DFT results

formula & space group & functional & theoretical direct band gap [eV] \\
\hline
PuPoO$_4$ & I4$_1$/amd & HSE06 & 2.75 \\